DFT results

Crystal	Case	Theory	Remark	Hf 4f7/2 binding energy shift relative to the substrate peak [eV]	Initial-state contribution to the Hf 4f7/2 core-level shift relative to the substrate peak [eV]	Hf 4f7/2 final-state shift vs. the substrate line [eV]
fluorinated monoclinic HfO2(001) with 7.6 × 10¹⁴ bridging F atoms/cm²	surface Hf atom (bonded to 4 O and 2 F, and to Cl of the adsorbate; 1.1 Å below the adsorbate-free surface's top heavy atom) beside intact adsorbed TiCl4, surface concentration Γ = 0.95 nm⁻²	r2SCAN ΔSCF on r2SCAN+rVV10 geometries	its lab check passed, but had no case like this; one of several forms of this termination; the surface is metastable, as it has a lower form; less sure for a transition metal in a compound	0.50	0.36	0.14